Computed values

* amorphous In-Ga-Zn oxide (In:Ga:Zn = 3:1:1), 14 Ga atoms, defect-free, quenched sample 4: LAK on r²SCAN geometries (remark: such values missed their lab check; a learned potential made the glass) overall mean magnitude of the ⁷¹Ga NMR quadrupolar coupling C_Q 20.0 MHz, site-averaged magnitude of the ⁷¹Ga NMR quadrupolar coupling C_Q (12 sites with 4 O in the first coordination shell) 21.3 MHz
* amorphous In-Ga-O with In:Ga = 2:1, 24 Ga atoms, quenched, defect-free, sample ID 2: HSE06 on r²SCAN geometries (remark: such values missed their lab check; a learned potential made the glass) overall mean magnitude of the ⁷¹Ga NMR quadrupolar coupling C_Q 16.6 MHz, site-averaged magnitude of the ⁷¹Ga NMR quadrupolar coupling C_Q (10 sites with 4 O in the first coordination shell) 19.0 MHz, site-averaged magnitude of the ⁷¹Ga NMR quadrupolar coupling C_Q (10 sites with 5 O in the first coordination shell) 14.0 MHz, site-averaged magnitude of the ⁷¹Ga NMR quadrupolar coupling C_Q (4 sites with 6 O in the first coordination shell) 17.1 MHz
* a-In–Ga–Zn–O with cation ratio In:Ga:Zn = 1:1:2, 18 Ga atoms, quenched, defect-free, sample ID 6: r²SCAN with semicore states (remark: such values missed their lab check; a learned potential made the glass) overall mean magnitude of the ⁷¹Ga NMR quadrupolar coupling C_Q 17.7 MHz, site-averaged magnitude of the ⁷¹Ga NMR quadrupolar coupling C_Q (16 sites with 4 O in the first coordination shell) 18.3 MHz
* amorphous In-Ga oxide (In:Ga = 1:1), 36 Ga atoms, defect-free, quenched sample 2: r2SCAN meta-GGA (remark: such values missed their lab check; a learned potential made the glass) overall mean magnitude of the ⁷¹Ga NMR quadrupolar coupling C_Q 17.5 MHz, site-averaged magnitude of the ⁷¹Ga NMR quadrupolar coupling C_Q (16 sites with 4 O in the first coordination shell) 17.1 MHz, site-averaged magnitude of the ⁷¹Ga NMR quadrupolar coupling C_Q (19 sites with 5 O in the first coordination shell) 18.3 MHz
* amorphous In-Ga-Zn oxide (In:Ga:Zn = 1:3:6), 21 Ga atoms, defect-free, quenched sample 1: LAK on r²SCAN geometries (remark: such values missed their lab check; a learned potential made the glass) overall mean magnitude of the ⁷¹Ga NMR quadrupolar coupling C_Q 19.0 MHz, site-averaged magnitude of the ⁷¹Ga NMR quadrupolar coupling C_Q (18 sites with 4 O in the first coordination shell) 19.2 MHz, site-averaged magnitude of the ⁷¹Ga NMR quadrupolar coupling C_Q (3 sites with 5 O in the first coordination shell) 17.8 MHz
* amorphous In-Ga-Zn oxide (In:Ga:Zn = 2:1:3), 12 Ga atoms, defect-free, quenched sample 2: HSE06 on r²SCAN geometries (remark: such values missed their lab check; a learned potential made the glass) overall mean magnitude of the ⁷¹Ga NMR quadrupolar coupling C_Q 14.3 MHz, site-averaged magnitude of the ⁷¹Ga NMR quadrupolar coupling C_Q (9 sites with 4 O in the first coordination shell) 12.8 MHz, site-averaged magnitude of the ⁷¹Ga NMR quadrupolar coupling C_Q (3 sites with 5 O in the first coordination shell) 18.9 MHz
* a-In–Ga–Zn–O with cation ratio In:Ga:Zn = 2:1:2, 14 Ga atoms, quenched, defect-free, sample ID 2: HSE06 on r²SCAN geometries (remark: such values missed their lab check; a learned potential made the glass) overall mean magnitude of the ⁷¹Ga NMR quadrupolar coupling C_Q 17.9 MHz, site-averaged magnitude of the ⁷¹Ga NMR quadrupolar coupling C_Q (7 sites with 4 O in the first coordination shell) 16.2 MHz, site-averaged magnitude of the ⁷¹Ga NMR quadrupolar coupling C_Q (7 sites with 5 O in the first coordination shell) 19.6 MHz
* amorphous In-Ga-Zn oxide (In:Ga:Zn = 1:1:4), 12 Ga atoms, defect-free, quenched sample 3: LAK on r²SCAN geometries (remark: such values missed their lab check; a learned potential made the glass) overall mean magnitude of the ⁷¹Ga NMR quadrupolar coupling C_Q 13.9 MHz, site-averaged magnitude of the ⁷¹Ga NMR quadrupolar coupling C_Q (10 sites with 4 O in the first coordination shell) 12.8 MHz
* a-In–Ga–Zn–O with cation ratio In:Ga:Zn = 10:1:1, 6 Ga atoms, quenched, defect-free, sample ID 3: HSE06 on r²SCAN geometries (remark: such values missed their lab check; a learned potential made the glass) overall mean magnitude of the ⁷¹Ga NMR quadrupolar coupling C_Q 12.3 MHz, site-averaged magnitude of the ⁷¹Ga NMR quadrupolar coupling C_Q (3 sites with 5 O in the first coordination shell) 11.3 MHz
* Ga2O3 with an amorphous structure, 72 Ga atoms, quenched, defect-free, sample ID 3: r²SCAN with semicore states (remark: such values missed their lab check; a learned potential made the glass) overall mean magnitude of the ⁷¹Ga NMR quadrupolar coupling C_Q 18.8 MHz, site-averaged magnitude of the ⁷¹Ga NMR quadrupolar coupling C_Q (29 sites with 4 O in the first coordination shell) 19.3 MHz, site-averaged magnitude of the ⁷¹Ga NMR quadrupolar coupling C_Q (40 sites with 5 O in the first coordination shell) 18.5 MHz, site-averaged magnitude of the ⁷¹Ga NMR quadrupolar coupling C_Q (3 sites with 6 O in the first coordination shell) 18.2 MHz
* amorphous InGaZnO4 (cooled at 3 K/ps), 24 Ga atoms, defect-free, quenched sample 7: r²SCAN with semicore states (remark: such values missed their lab check; a learned potential made the glass) overall mean magnitude of the ⁷¹Ga NMR quadrupolar coupling C_Q 17.3 MHz, site-averaged magnitude of the ⁷¹Ga NMR quadrupolar coupling C_Q (17 sites with 4 O in the first coordination shell) 17.5 MHz, site-averaged magnitude of the ⁷¹Ga NMR quadrupolar coupling C_Q (7 sites with 5 O in the first coordination shell) 16.7 MHz
* a-In–Ga–Zn–O with cation ratio In:Ga:Zn = 2:2:1, 28 Ga atoms, quenched, defect-free, sample ID 2: LAK on r²SCAN geometries (remark: such values missed their lab check; a learned potential made the glass) overall mean magnitude of the ⁷¹Ga NMR quadrupolar coupling C_Q 15.8 MHz, site-averaged magnitude of the ⁷¹Ga NMR quadrupolar coupling C_Q (21 sites with 4 O in the first coordination shell) 16.7 MHz, site-averaged magnitude of the ⁷¹Ga NMR quadrupolar coupling C_Q (7 sites with 5 O in the first coordination shell) 13.3 MHz
* amorphous In-Ga-Zn oxide (In:Ga:Zn = 3:1:2), 12 Ga atoms, defect-free, quenched sample 5: r2SCAN meta-GGA (remark: such values missed their lab check; a learned potential made the glass) overall mean magnitude of the ⁷¹Ga NMR quadrupolar coupling C_Q 17.8 MHz, site-averaged magnitude of the ⁷¹Ga NMR quadrupolar coupling C_Q (10 sites with 4 O in the first coordination shell) 16.2 MHz
* amorphous Ga-Zn-O with Ga:Zn = 5:1, 60 Ga atoms, quenched, defect-free, sample ID 2: LAK on r²SCAN geometries (remark: such values missed their lab check; a learned potential made the glass) overall mean magnitude of the ⁷¹Ga NMR quadrupolar coupling C_Q 16.9 MHz, site-averaged magnitude of the ⁷¹Ga NMR quadrupolar coupling C_Q (39 sites with 4 O in the first coordination shell) 17.7 MHz, site-averaged magnitude of the ⁷¹Ga NMR quadrupolar coupling C_Q (21 sites with 5 O in the first coordination shell) 15.4 MHz
* amorphous In-Ga-O with In:Ga = 1:5, 60 Ga atoms, quenched, defect-free, sample ID 2: r²SCAN with semicore states (remark: such values missed their lab check; a learned potential made the glass) overall mean magnitude of the ⁷¹Ga NMR quadrupolar coupling C_Q 17.5 MHz, site-averaged magnitude of the ⁷¹Ga NMR quadrupolar coupling C_Q (34 sites with 4 O in the first coordination shell) 17.2 MHz, site-averaged magnitude of the ⁷¹Ga NMR quadrupolar coupling C_Q (20 sites with 5 O in the first coordination shell) 19.4 MHz, site-averaged magnitude of the ⁷¹Ga NMR quadrupolar coupling C_Q (6 sites with 6 O in the first coordination shell) 12.6 MHz
* amorphous In-Ga-Zn oxide (In:Ga:Zn = 2:1:1), 18 Ga atoms, defect-free, quenched sample 6: r²SCAN with semicore states (remark: such values missed their lab check; a learned potential made the glass) overall mean magnitude of the ⁷¹Ga NMR quadrupolar coupling C_Q 18.4 MHz, site-averaged magnitude of the ⁷¹Ga NMR quadrupolar coupling C_Q (13 sites with 4 O in the first coordination shell) 19.0 MHz, site-averaged magnitude of the ⁷¹Ga NMR quadrupolar coupling C_Q (5 sites with 5 O in the first coordination shell) 17.0 MHz
* a-In–Ga–Zn–O with cation ratio In:Ga:Zn = 1:2:1, 36 Ga atoms, quenched, defect-free, sample ID 2: LAK on r²SCAN geometries (remark: such values missed their lab check; a learned potential made the glass) overall mean magnitude of the ⁷¹Ga NMR quadrupolar coupling C_Q 15.6 MHz, site-averaged magnitude of the ⁷¹Ga NMR quadrupolar coupling C_Q (24 sites with 4 O in the first coordination shell) 15.3 MHz, site-averaged magnitude of the ⁷¹Ga NMR quadrupolar coupling C_Q (12 sites with 5 O in the first coordination shell) 16.1 MHz
* a-In–Ga–Zn–O with cation ratio In:Ga:Zn = 1:3:2, 36 Ga atoms, quenched, defect-free, sample ID 7: LAK on r²SCAN geometries (remark: such values missed their lab check; a learned potential made the glass) overall mean magnitude of the ⁷¹Ga NMR quadrupolar coupling C_Q 14.4 MHz, site-averaged magnitude of the ⁷¹Ga NMR quadrupolar coupling C_Q (28 sites with 4 O in the first coordination shell) 14.5 MHz, site-averaged magnitude of the ⁷¹Ga NMR quadrupolar coupling C_Q (8 sites with 5 O in the first coordination shell) 13.9 MHz
* amorphous In-Ga-Zn oxide (In:Ga:Zn = 5:1:3), 8 Ga atoms, defect-free, quenched sample 2: LAK on r²SCAN geometries (remark: such values missed their lab check; a learned potential made the glass) overall mean magnitude of the ⁷¹Ga NMR quadrupolar coupling C_Q 14.6 MHz
* a-In–Ga–Zn–O with cation ratio In:Ga:Zn = 4:1:1, 12 Ga atoms, quenched, defect-free, sample ID 3: r²SCAN with semicore states (remark: such values missed their lab check; a learned potential made the glass) overall mean magnitude of the ⁷¹Ga NMR quadrupolar coupling C_Q 14.9 MHz, site-averaged magnitude of the ⁷¹Ga NMR quadrupolar coupling C_Q (7 sites with 4 O in the first coordination shell) 17.3 MHz, site-averaged magnitude of the ⁷¹Ga NMR quadrupolar coupling C_Q (4 sites with 5 O in the first coordination shell) 12.2 MHz
* a-In–Ga–Zn–O with cation ratio In:Ga:Zn = 5:1:6, 6 Ga atoms, quenched, defect-free, sample ID 4: r²SCAN with semicore states (remark: such values missed their lab check; a learned potential made the glass) overall mean magnitude of the ⁷¹Ga NMR quadrupolar coupling C_Q 17.3 MHz, site-averaged magnitude of the ⁷¹Ga NMR quadrupolar coupling C_Q (5 sites with 4 O in the first coordination shell) 18.6 MHz